formula & space group & functional & remark & energy of mixing from Mg4Zn3O7 and Mg4Cd3O7 in the C2/m structure [meV/atom] \\
\hline
Mg4Zn2CdO7 (magnesium zinc cadmium oxide) & C2/m & GGA-PBEsol & doubtful: it includes the strain energy of another functional's geometry & 18.91 \\